Calculated properties

Compound & Symmetry & Case & Functional & Shortest W-W distance (among the unstrained crystal's neighbours, at the highest stress) [Å] & Longest W-W distance (among the unstrained crystal's neighbours, at the highest stress) [Å] \\
\hline
cubic W & Im-3m & pulled along [111] under a steady isostatic pressure of 8 GPa, otherwise free to deform, stress and strain zeroed after pressurization & r2SCAN & 2.66 & 3.40 \\